How well do first-principles methods describe ThPtAl (P-62m)?

Lattice constant c. Calculations give 4.166 Å with r2SCAN meta-GGA. Measurements give 4.154 Å (Fe2P type, along c).

Lattice constant a. Calculations give 7.303 Å with r2SCAN meta-GGA. In the lab it is 7.271 Å (Fe2P type, along a).